* 4H-SiC (P63mc), Cl on C's site next to a vacancy of C: HSE06 (remark: Cl_C–v_C(0) has rearranged away from the named sites) μ<sub>spin</sub>(q = 0) 1 μ_B
* bixbyite Y<sub>2</sub>O<sub>3</sub>, calcium–vacancy defect pair (Ca<sub>Y</sub>–V<sub>Y</sub>): HSE06 (remark: the host may rearrange around Ca_Y–v_Y(+1); another spin is within 0.1 eV) μ<sub>spin</sub>(q = +1) 3 μ_B
* monoclinic HfO2 (P21/c), S on O's site next to Si on Hf's site: HSE06 (remark: the host may rearrange around S_O–Si_Hf(+8); S_O–Si_Hf(+8) may not be converged; a level of S_O–Si_Hf may be missing) μ<sub>spin</sub>(q = +8) 0 μ_B
* monoclinic ZrO<sub>2</sub>, aluminum–strontium defect pair (Al<sub>Zr</sub>–Sr<sub>Zr</sub>): HSE06 μ<sub>spin</sub>(q = -3) 0 μ_B